Computed values

Compound; Symmetry; Theory; Result; measured
ZnSi2O5; Cccm; r²SCAN; "electronic part of the relative permittivity (εel) 2.37; wavenumber of the lowest optical phonon at the Γ point 19 cm^-1; maximum zone-center phonon frequency with LO-TO splitting 1280 cm^-1"; -
monoclinic Gd₂Si₂O₇; P2₁/c; HSE06, on the structure from r²SCAN; electronic part of the relative permittivity (εel) 3.35; -
Bi2Ti2O7; P32; r²SCANh; "electronic part of the relative permittivity (εel) 5.96; wavenumber of the lowest optical phonon at the Γ point 17 cm^-1; maximum zone-center phonon frequency with LO-TO splitting 813 cm^-1"; -
monoclinic Y₂MgHfO₆; P2₁/c; r²SCAN; "electronic part of the relative permittivity (εel) 4.02; wavenumber of the lowest optical phonon at the Γ point 81 cm^-1; maximum zone-center phonon frequency with LO-TO splitting 696 cm^-1; mean polar phonon frequency 185 cm^-1"; -
monoclinic Cs₂Au₂CdP₂; C2/m; r²SCANh; "electronic part of the relative permittivity (εel) 4.74; wavenumber of the lowest optical phonon at the Γ point 45 cm^-1; maximum zone-center phonon frequency with LO-TO splitting 364 cm^-1"; -
tetragonal TaOBr₃; I4/mmm; r²SCAN; "electronic part of the relative permittivity (εel) 3.28; wavenumber of the lowest optical phonon at the Γ point 5 cm^-1; maximum zone-center phonon frequency with LO-TO splitting 897 cm^-1; mean polar phonon frequency 94 cm^-1"; -
LiTaWO6; R3; r²SCAN; "electronic part of the relative permittivity (εel) 5.11; wavenumber of the lowest optical phonon at the Γ point 118 cm^-1; maximum zone-center phonon frequency with LO-TO splitting 995 cm^-1; mean polar phonon frequency 151 cm^-1"; -
tetragonal CuCd₂GaTe₄; I-42m; HSE06+D3; "electronic part of the relative permittivity (εel) 8.09; wavenumber of the lowest optical phonon at the Γ point 41 cm^-1; maximum zone-center phonon frequency with LO-TO splitting 223 cm^-1"; -
monoclinic HfO₂; C2/m; PBE0; "electronic part of the relative permittivity (εel) 3.91; wavenumber of the lowest optical phonon at the Γ point 69 cm^-1; maximum zone-center phonon frequency with LO-TO splitting 797 cm^-1"; HfO2 (phase not stated): electronic permittivity = 4 (from refractive index squared)
rhombohedral LiAl₂O₄H; R-3m; r²SCAN; "electronic part of the relative permittivity (εel) 2.88; wavenumber of the lowest optical phonon at the Γ point -38 cm^-1; maximum zone-center phonon frequency with LO-TO splitting 2006 cm^-1"; -
La2MgO4; Pbcm; r²SCAN; "electronic part of the relative permittivity (εel) 4.24; wavenumber of the lowest optical phonon at the Γ point -62 cm^-1; maximum zone-center phonon frequency with LO-TO splitting 650 cm^-1"; -
monoclinic Mg₂Ga₂(CN₂)₅; C2/m; r²SCANh; "electronic part of the relative permittivity (εel) 3.68; wavenumber of the lowest optical phonon at the Γ point 98 cm^-1; maximum zone-center phonon frequency with LO-TO splitting 2314 cm^-1"; -